First-principles data

polar orthorhombic hafnium oxide (Pca2$_1$), vacant O site (Va$_\text{O}$), O site with 4 Hf ligands, mean bond length 2.18 Å, net spin moment 0 μB when the charge is 0 and 1 μB when it is -1 by HSE06 hybrid DFT -> trap level E$_t$ − E$_v$ (-/0) 5.34 eV, trap depth E$_c$ − E$_t$ (-/0) 0.75 eV
4H-silicon carbide, Ag substituting for Si (Ag$_\text{Si}$), Si(h) site, total magnetization 2 μ_B (q = +1) and 3 μ_B (q = 0) by DD-r²SCAN -> trap level E$_t$ − E$_v$ (0/+) 0.41 eV, trap depth E$_c$ − E$_t$ (0/+) 3.09 eV
S_Mo defect in freestanding single-layer 2H-MoS$_2$ at −2% biaxial strain by dielectric-dependent range-separated hybrid r²SCAN (remark: such values missed their lab check) -> trap level E$_t$ − E$_v$ (0/+) 0.57 eV, trap depth E$_c$ − E$_t$ (0/+) 2.44 eV, charge-state transition energy E(+1/0) on the absolute vacuum scale -6.01 eV, trap level E$_t$ − E$_v$ (-/0) 1.78 eV, trap depth E$_c$ − E$_t$ (-/0) 1.23 eV, charge-state transition energy E(0/-1) on the absolute vacuum scale -4.79 eV
substitutional defect Pd_W in an unsupported 2H-WS$_2$ sheet one monolayer thick by r²SCAN+rVV10+SOC (remark: such values missed their lab check) -> trap level E$_t$ − E$_v$ (0/+) 0.09 eV, trap depth E$_c$ − E$_t$ (0/+) 1.62 eV, charge-state transition energy E(+1/0) on the absolute vacuum scale -5.63 eV, trap level E$_t$ − E$_v$ (-/0) 1.21 eV, trap depth E$_c$ − E$_t$ (-/0) 0.50 eV, charge-state transition energy E(0/-1) on the absolute vacuum scale -4.51 eV
InGaZnO4 (P2/m), Fe on Ga's site, with its cations ordered, in its lowest form at each charge by r2SCAN meta-GGA (remark: not checked against measurements) -> trap level E$_t$ − E$_v$ (0/+) 0.40 eV, pressure coefficient of ε(+1/0) − E$_V$ 3 meV/GPa, ∂(E$_{CBM}$ − ε(+1/0))/∂P 16 meV/GPa
alpha-silicon nitride, vanadium substituting for Si, Wyckoff 6c, CN = 4 (N), d$_{avg}$ = 1.74 Å by DD-RSH-CAM (remark: less sure for a partly filled d or f shell; the carriers may be the host's own; a charge may not be stable; this method missed its lab check) -> trap level E$_t$ − E$_v$ (2-/-) 6.21 eV, trap depth E$_c$ − E$_t$ (2-/-) 1.04 eV
wurtzite gallium nitride, O interstitial defect (O$_\text{i}$), M$_{tot}$ = 1 μ_B at q = +1, M$_{tot}$ = 0 μ_B at q = 0 by DD-r²SCAN (remark: the same atoms are lower as another defect) -> trap level E$_t$ − E$_v$ (0/+) 1.42 eV, trap depth E$_c$ − E$_t$ (0/+) 2.27 eV
substitutional defect Ge_Mo in an unsupported 2H-MoTe$_2$ sheet one monolayer thick by dielectric-dependent range-separated hybrid r²SCAN (remark: the defect holds the carrier little better than the perfect sheet does; a charge is only barely stable; such values missed their lab check) -> trap level E$_t$ − E$_v$ (2-/-) 1.76 eV, trap depth E$_c$ − E$_t$ (2-/-) 0.14 eV, charge-state transition energy E(-1/-2) on the absolute vacuum scale -3.64 eV